Simulation summary

When a surface Mo atom (bonded to 2 O and 10 Mo, and to C of the adsorbate; 1.1 Å below the adsorbate-free surface's top heavy atom; one of 2 alike) beside intact adsorbed tricarbonyl(2,3-dimethylbutadiene)ruthenium on Mo(110), with half a layer of O in threefold hollows (2×1) (coverage 0.89 per nm²) is calculated with r2SCAN+rVV10 (remark: at best metastable, as a reacted form is lower), the shortest Mo–O bond is 2.07 Å, the max. Mo-O bond distance is 2.09 Å, the lower end of the Mo–Mo bond-length range is 2.64 Å, the largest bonded Mo–Mo distance is 3.22 Å and the r(Mo_surf–C_ads) is 2.17 Å.